Computed values

With r2SCAN, we obtain for rhombohedral CrVO3 in R3c (remark: not the ground state) a lattice constant a of 5.031 angstrom, a c-axis lattice parameter of 13.65 angstrom, a ρ_calc of 5.025 g/cm3, an average nearest-neighbor distance of 1.971 angstrom and an avg. distance from Cr to its 6 NNs of 2.010 angstrom.
With HSE06, we obtain for a sheet of BiSbSe3 in R3m (2 layers) (remark: doubtful) an ionization potential (IP) of 5.58 eV.
Calculations on the C40 vanadium disilicide (0001) surface in P6422 (slab thickness = 6.4 Å) with MACE-MPA-0 (machine-learned potential) yield a specific surface energy of 1.87 J m-2.
With LDA, we obtain for the (10-11) surface of Ta2VN3 in P-62m (9.6 Å film) a calculated band-gap energy of 0.00 eV.
With LDA, we obtain for MoCuAl4 in I4/mmm an average DOS within approximately ±0.4 eV of the Fermi level of 0.170 states/eV per atom.
Calculations on L10 AuAg in P4/mmm with PBE yield a lattice constant a of 2.927 angstrom, a c-axis lattice parameter of 4.191 angstrom, a ρ_calc of 14.10 g/cm3, an average nearest-neighbor distance of 2.927 angstrom and a minimum interatomic distance of 2.927 angstrom.
With r2SCAN, we obtain for tetragonal BPS4 (boron thiophosphate) in I-4 a lattice constant a of 5.337 angstrom, a c-axis lattice parameter of 8.027 angstrom, a ρ_calc of 2.470 g/cm3, an average nearest-neighbor distance of 1.953 angstrom and a minimum interatomic distance of 1.931 angstrom. In experiments on BPS4 (α, orthorhombic, I222), the density is 1.98 g/cm³ (experimental, not X-ray).
Calculations on the (100) surface of FePtGeSi in P21 (14.2 Å film) with PBEsol (remark: doubtful: it includes the strain energy of another functional's geometry) yield a specific surface energy of 1.33 J m-2.
Calculations on a neutral Sn-on-Au antisite in half-Heusler ScAuSn in F-43m (24-atom cell) with PBEsol yield a mean radial shift ⟨Δr⟩ of the defect's first neighbours (negative if inward) of 0.126 angstrom and a max. displacement of host atoms of 0.126 angstrom.
Calculations on the trigonal ordered Cd0.25Zn0.75O (11-20) surface in P3m1 (slab thickness = 6.7 Å) with PBE yield an electron affinity of 4.82 eV.
With PBE, we obtain for a neutral O vacancy in corundum-type In2O3 in R-3c (30-atom cell, O-rich) a defect formation energy of 3.63 eV.
With PBEsol, we obtain for the orthorhombic PdNiGeSi (100) surface in Pmn21 (slab thickness = 6.8 Å) a specific surface energy of 1.63 J m-2.
Calculations on the Al_Ge defect (next to 3 Co and 6 Ti) in trigonal Ti3Co3Ge2Si in P3 (substitution level 1/6) with PBEsol yield an energy of substitution of 1.12 eV.
With r2SCAN, we obtain for the Ca_Sc defect in half-Heusler ScPtSb (substitution level 1/16) (remark: doubtful) an energy of substitution of 0.73 eV.
Calculations on orthorhombic Nb3WO8 in C222 with LDA yield an atomic volume of 11.1 Å³ per atom.
Calculations on the L12 MnPt3 (111) surface (slab thickness = 6.7 Å) with r2SCAN yield an E_vac − EF of 5.17 eV.